Calculated properties

Crystal; System; Theory; Remark; Result
bare Cu(111) versus amorphous SiO2 with 4.1 OH per nm²; "initial uptake of MoCl5 after the inhibitor butylphosphonic acid (100 Pa; a layer with a one-molecule gap in each cell wherever it stays), precursor at 10 Pa"; transition-state theory on optB88-vdW//r2SCAN+rVV10 (no better than guessing on published processes); "r2SCAN+rVV10 missed its lab check on sticking probabilities; first steps on ideal surfaces, not a film's selectivity; one patch of a glass that a learned potential made; the limits are for a further step that takes 1 s or no time; the slab has a lower form; this approach missed its lab check on selectivity; uptake on Cu(111) is rough"; "lower bound on the uptake rate on Cu(111) relative to that on SiO2 at 250 °C, as log10 -9.8; lower bound on the uptake rate on Cu(111) relative to that on SiO2 at 400 °C, as log10 -11.5; lower bound on the uptake rate on Cu(111) relative to that on SiO2 at 550 °C, as log10 -12.5; orders of magnitude by which uptake on Cu(111) is faster than on SiO2 at 250 °C, upper limit -6.6; orders of magnitude by which uptake on Cu(111) is faster than on SiO2 at 400 °C, upper limit -6.1; orders of magnitude by which uptake on Cu(111) is faster than on SiO2 at 550 °C, upper limit -5.7"
nitrided SiO2 on the polar faces of 4H-SiC; "Si atom (bonded to 4 C at 1.88 to 1.89 Å; 6.4 Å into the 4H-SiC from the interface at the C face (000-1) of 4H-SiC) in a stack"; HSE06 ΔSCF; "atoms' shifts narrowly missed their lab check; one small model of the interface; the frozen core made Si's shifts 12% too large in test molecules"; ΔEB(Si 2p) referenced to the average line position inside the 4H-SiC layer 0.02 eV